TiZrPbCaO₆ [Pm]
functional: PBEsol
average distance from Ti to its 5 nearest neighbors: 1.925 Å
average distance from Zr to its 5 nearest neighbors: 2.037 Å